Crystal; Symmetry; System; Functional; Remark; Result
monoclinic HgSb2S4; No. 12; -; HSE06+D3(BJ); -; formation energy from the elements -0.37 eV atom⁻¹
tetragonal NaMgP; No. 129; -; rSCAN; -; calculated E_g 2.27 eV
BaFe2PAs; I4mm; -; HSE; -; average volume per atom 18.2 Å³ per atom
trigonal KRhSe2; No. 164; -; r²SCAN; -; formation energy from the elements -0.87 eV atom⁻¹
monoclinic Sn5S2Te3; No. 8; (001)-plane biaxial strain: -2%; GGA-PBEsol; doubtful: differences from other cells or methods may come from unequal k-meshes, smearings or other settings; lowest optical phonon frequency at Γ (imaginary shown as negative) 36.15 cm^-1
TiCu2Ga; F-43m; -; SevenNet-0 (machine-learned potential); without LO-TO splitting; highest Γ-point phonon frequency 200 cm^-1
cubic YAu2Cd; No. 225; -; GGA-PBEsol; -; calculated E_g 0.00 eV
monoclinic Cu2InGaO4; No. 12; -; r²SCAN; -; bulk modulus 154 GPa